Simulation summary

1. Co2NiSe4 (C2/m), (010) surface, 5.3-Å-thick slab: DFT-r2SCAN calculated band gap 0.0 eV
2. α-rubidium telluride, (110) surface, 9.4-Å-thick slab: DFT-HSE06 calculated band gap 2.2 eV [observed: bulk Rb2Te (phase not stated): band gap 3.3 eV]